Computed values

crystal & system & functional & remark & Bader charge on W in the ground state [e] & final-state partial charge on W from Bader analysis, including the charge of the core hole [e] \\
\hline
half-monolayer (2×1) phase of O in triply coordinated sites on W(110) & surface W atom (bonded to H, O and 10 W; 1.2 Å below the adsorbate-free surface's top heavy atom) beside the adsorbed product of the step H2S → SH* + H* (H2S dissociates at a bond to H), coverage 0.88 per nm² & r2SCAN on r2SCAN+rVV10 geometries & the product may have lower forms & 0.55 & -0.01 \\